As measured, ZrO2 (monoclinic, P21/c) has a highest zone-centre phonon of 757 cm⁻¹ (highest Raman-active mode, Raman spectroscopy). Calculations on zirconia (C2/m) with r2SCAN meta-GGA (remark: without LO-TO splitting) yield a maximum zone-center phonon frequency (no LO-TO splitting) of 769 1/cm.